First-principles data

Crystal & Case & Theory & Remark & Adsorption energy difference from the bare surface (positive if weaker) [eV] \\
\hline
SiH$_3$SiH$_2$ on Mo(321) with 10.8 preadsorbed F atoms per nm² & in-plane cell area 1.11 nm² & rev-vdW-DF2 & this method missed its lab check on clean surfaces; an adsorbed state may be short-lived; an adsorbate has partly split & 2.44 \\